{"compound": "Cu₂InGaSe₄", "space_group": "I-42m", "method": "HSEsol", "remark": "doubtful: it includes the strain energy of another functional's geometry", "enthalpy of mixing ΔH_mix from the P-4m2 end members CuInSe₂ and CuGaSe₂ [meV per atom]": -2.562}